Calculations on PdAu2Sn2Sb2 in C2/m with GGA-PBEsol yield a volume of 22.8 Å³ per atom.
With PET-OMAD-S (machine-learned potential), we obtain for Ag2HfS2Se in C2/m a volume of 22.0 Å³ per atom.
Calculations on CoNiAl12 in P-1 with MACE-MPA-0 (machine-learned potential) yield a volume of 15.4 Å³ per atom.
With PET-OMat-S (machine-learned potential), we obtain for PtNi6 in R-3 a volume of 11.5 Å³ per atom.